When Cs<sub>2</sub>YGaCl<sub>6</sub> (P2<sub>1</sub>/c) is calculated with r2SCAN+rVV10, the ΔE<sub>f</sub> is -2.23 eV/atom.
When NbAg<sub>2</sub>Au<sub>8</sub> (C2/m) is calculated with r2SCAN meta-GGA, the (ρλ)_max (worst transport axis) is 41.6 ×10⁻¹⁶ Ω m².
We ran r2SCAN meta-GGA on NbRh<sub>2</sub>Zn (Pmmn) and found that its ΔE<sub>f</sub> is -0.55 eV/atom.
We ran r2SCAN+rVV10 shifted to the HSE06 gap on Cs3Dy3ZrS8 (R-3m) and found that its refractive index n (λ → ∞) is 2.22, its electronic contribution to the dielectric constant is 4.92, its index of refraction at 589 nm is 2.35, its static electronic birefringence is 0.112, its birefringence at 589 nm is 0.154 and its threshold energy for direct absorption of 1 per micrometer is 3.01 eV.
We ran r2SCAN meta-GGA on Sr6AgSi2 (Immm) and found that its magnetization M is 0.03 μB per atom.
When Th<sub>7</sub>Ni<sub>3</sub> (P6<sub>3</sub>mc) is calculated with r2SCAN meta-GGA, the CIE L* is 88, the CIELAB a* is 0.00, the CIELAB b* is 4 and the chroma (C*<sub>ab</sub>) is 4.
When NbPdS<sub>2</sub> (P6<sub>3</sub>/mmc) is calculated with r2SCAN meta-GGA, the average volume per atom is 18.0 Å³ per atom.
When HgZn2Te3 (Cc) is calculated with GW (G0W0@r2SCAN), the computed smallest direct gap is 1.56 eV, the Z<sub>VBM</sub> is 0.77, the Z factor at the conduction band edge is 0.79, the computed E<sub>g</sub>^SOC is 1.30 eV and the computed smallest same-k valence-to-conduction gap with SOC is 1.30 eV.